Task: estimate the B3LYP-D4/C-PCM with no outer waters result for [TiCl(OH)(H$_{2}$O)$_{4}$]²⁺(aq) (singlet octahedral complex).
Answer: Ti–Cl bond length 2.256 Å, Ti–O(hydroxide) bond distance 1.723 Å, shortest Ti–O(water) distance 2.031 Å and largest Ti–O$_{w}$ bond distance 2.127 Å